DFT results

Q: What does PBEsol on HSE06 geometries give for Y on La's site next to interstitial H in hexagonal La2O3 (space group P-3m1) (charge 0, spin 1/2, about Cs symmetry, nucleus: La with 7 O at 2.36 to 2.76 Å, 4.81 Å from the atom with the most spin, mean of 2 alike) (remark: this charge is never the stable one; the isotropic part lacks core polarization)?
A: The isotropic HFCC for lanthanum-139 is 27.5 MHz and the ¹³⁹La dipolar hyperfine term A_dip (A∥ = A_iso + 2A_dip) is 4.99 MHz.

Task: estimate the DD-PBE0 on HSE06 geometries result for the O_i–La_Al center in alpha-Al2O3 (space group R-3c) (charge -1, spin 1/2, about C1 symmetry, nucleus: La with 10 O at 2.16 to 2.97 Å, part of the defect, 2.44 Å from the atom with the most spin) (remark: this charge is never the stable one; the isotropic part lacks core polarization).
Answer: isotropic HFCC for lanthanum-139 -2.29 MHz and ¹³⁹La dipolar hyperfine term A_dip (A∥ = A_iso + 2A_dip) 4.12 MHz

Q: What does PBEsol on HSE06 geometries give for La on Hf's site next to Ti on Hf's site in HfSiO4 (space group I41/amd) (charge +1, spin 1, about C1 symmetry, nucleus: La with 8 O at 2.31 to 2.46 Å, part of the defect, 4.83 Å from the atom with the most spin) (remark: the isotropic part lacks core polarization)?
A: The isotropic HFCC for lanthanum-139 is 6.54 MHz and the ¹³⁹La dipolar hyperfine term A_dip (A∥ = A_iso + 2A_dip) is -6.87 MHz.